DFT results

Zr2PdAl, (110) film, about 11 Å thick, with Ga for the outermost Al by DFT-PBEsol -> average DOS within approximately ±0.2 eV of the Fermi level 0.834 states/eV per atom
cubic Rh3Sn (space group Pm-3m) by WC -> average DOS within approximately ±0.2 eV of the Fermi level 1.094 states/eV per atom, Fermi-surface average of vF 3.145 10⁵ m/s
Ni2SeTe2 (space group P-1), (010) surface, 10.6 Å film by DFT-PBEsol -> average DOS within approximately ±0.2 eV of the Fermi level 0.679 states/eV per atom
tetragonal MgSc5Ni4 (1 1 0) surface (space group P4/mmm), 4.5 Å thick layer by DFT-HSE06 -> average DOS within approximately ±0.2 eV of the Fermi level 0.603 states/eV per atom
MoSi2-type Au2Al (1 0 1) surface (space group I4/mmm), 6.2 Å thick layer by DFT-r2SCAN -> average DOS within approximately ±0.2 eV of the Fermi level 0.346 states/eV per atom
orthorhombic MgLa2Co2 (0 1 0) surface (space group Immm), 8.6 Å thick layer by DFT-r2SCAN -> average DOS within approximately ±0.2 eV of the Fermi level 1.106 states/eV per atom
PdZn3 (space group I4/mmm), (100) surface, 9.2 Å film by WC -> average DOS within approximately ±0.2 eV of the Fermi level 0.317 states/eV per atom
rhombohedral Au2Sn3 (10-11) surface (space group R-3c), 5.9 Å thick layer by r²SCAN+SOC -> average DOS within approximately ±0.2 eV of the Fermi level 0.467 states/eV per atom
rhombohedral Mg3Zr2 (0001) surface (space group R-3m), 12.9 Å thick layer by v2-sregTM -> average DOS within approximately ±0.2 eV of the Fermi level 1.558 states/eV per atom
Ca4YSe5 (space group I4/mmm) by DFT-PBEsol -> average DOS within approximately ±0.2 eV of the Fermi level 0.165 states/eV per atom
SrPd2InSi (space group P4/nmm) by r²SCAN+SOC -> average DOS within approximately ±0.2 eV of the Fermi level 0.545 states/eV per atom
tetragonal MgScHfFe (1 1 0) surface (space group P4mm), 10.8 Å thick layer by WC -> average DOS within approximately ±0.2 eV of the Fermi level 0.744 states/eV per atom